Computed values

Compound; Case; Functional; Remark; Spin-orbit correction to the Fermi level's depth below the valence band maximum of the undoped host with rigid bands at the same hole density [eV]
B-doped Ge (Fd-3m, 2.0×10²⁰ cm⁻³, 0.463 at.% substitutional B); periodic array of neutral dopants, at the undoped r2SCAN lattice, conduction band edge taken at L; DFT-r2SCAN; not checked against measurements; 0.084